bare Si(100) in the p(2×2) buckled-dimer reconstruction, Cl atom (bonded to Si; Cl-Si 2.26 Å) of intact adsorbed Si2Cl6, coverage 0.85 × 10¹⁴ cm⁻² by r²SCAN ΔSCF on r²SCAN+rVV10 geometries (remark: not checked against measurements; at best metastable, as a reacted form is lower) => core-level Cl 2p3/2 binding-energy shift (relative to Cl bonded to Si in gaseous Si2Cl6) -3.32 eV, initial-state part of the Cl 2p3/2 shift (relative to Cl bonded to Si in gaseous Si2Cl6) -1.15 eV, final-state (screening) part of the Cl 2p3/2 shift (relative to Cl bonded to Si in gaseous Si2Cl6) -2.17 eV
Cl-covered AlN(101̄0) at a coverage of 8.6 Cl atoms/nm², starting from the clean surface, A = 0.93 nm² per surface cell by HSE06//r²SCAN+rVV10 (remark: a rebuilt layer, which a real surface needn't reach) => shift of the vacuum level from the unmodified surface (against the potential deep in the slab) 2.40 eV
wurtzite GaN containing 8.33 at.% boron relative to total cations, (0001) film, εxx = εyy = -1%, single SQS cell (Ga₄₄B₄N₄₈), single ferroelectric domain by GGA-PBEsol (remark: the same calculation in r2SCAN+rVV10 missed its lab check) => piezoelectric constant d33,f of a clamped film (along its normal) 1.13 pm/V
clean molybdenum (110) surface, bis(ethylcyclopentadienyl)ruthenium adsorbed on a full inhibitor layer of acetic acid (bound by AcOH → C2H3O* + O* + ½ H2; 3.9 per nm²), 1.54 nm² surface unit cell, gas-phase pressure of 10 Pa by transition-state theory on r²SCAN+rVV10 (remark: not checked against measurements; with estimated vibrations) => log10 of the equilibrium fractional coverage by the intact molecule, ignoring reactions (250 °C) -5.2
copper (Cu) [Fm3̄m], pair of substitutional silicon (replacing copper) and interstitial carbon atoms, 108-atom host supercell, defects separated by 1.84 Å, no host atom adjacent to both, 5 copper atoms next to the carbon by RPBE on rescaled r²SCAN geometries (remark: not checked against measurements) => binding energy (positive if they attract) 0.181 eV
fluorine-on-oxygen substitutional defect in amorphous indium-gallium-zinc oxide (In:Ga:Zn molar ratio of 3:1:2), O site, first-shell In at 2.10, 2.18, 2.21 and 2.27 Å in the undefected cell by HISS (remark: a learned potential made the glass; not checked against measurements; one site in one model; includes a lasting rearrangement of the glass) => transition level below conduction band (+1/-1) -1.26 eV
α-quartz silicon(IV) oxide, copper interstitial (Cuᵢ), charge +2, spin 1/2, about C1 symmetry, nucleus: Cu with 4 O at 1.89 to 2.26 Å, part of the defect and with the most spin by HSE06 (remark: transition-metal guests' couplings missed their lab check; much of the isotropic part may be the PAW potential's error; the orbital term is left out, and may be large) => principal ⁶³Cu hyperfine value (smallest in size) -32.1 MHz, principal ⁶³Cu hyperfine value (middle in size) -302 MHz, principal ⁶³Cu hyperfine value (largest in size) 719 MHz, core-polarization part of the isotropic ⁶³Cu hyperfine coupling -234 MHz
(001)-oriented silicon with a chemisorbed hydrogen adlayer (2×1 reconstruction), neutral Bi atom on Si's site, lateral cell size 2.36 nm² by r²SCAN+rVV10 => Hirshfeld charge of the Bi atom (in the second atomic layer) 0.13 e, Hirshfeld charge of the Bi atom (in the third atomic layer (between the dimer rows)) 0.15 e, Hirshfeld charge of the Bi atom (in the third atomic layer (under a dimer row)) 0.15 e, Hirshfeld charge of the Bi atom (in the fourth atomic layer (between the dimer rows)) 0.15 e, Hirshfeld charge of the Bi atom (in the fourth atomic layer (under a dimer row)) 0.14 e, Hirshfeld charge of the Bi atom (in the sixth atomic layer) 0.14 e